Computed values

KH₃Cu₂P₂O₈F₂ (C2/m, no. 12), neutral vacancy on the H sublattice (V_H) (2-fold site), 36-atom host supercell, chemical potentials taken from the elemental phases | PBEsol (remark: doubtful) | ΔEf 2.15 eV
Mo₂S₃Se (R3m, no. 160), neutral vacancy on the Se sublattice (V_Se) (site 1 of 2), 36-atom host supercell, chemical potentials taken from the elemental phases | rVV10 | ΔEf 2.37 eV
ThFe2Ge2 (I4/mmm), neutral Th vacancy, 25-atom cell, from the pure elements | SevenNet-0 (machine-learned potential) | ΔEf 3.44 eV
MgIrCu₂ (P4/mmm, no. 123), neutral O at an interstitial site (Oᵢ), 32-atom host supercell, chemical potentials taken from the elemental phases | r2SCAN | ΔEf -0.72 eV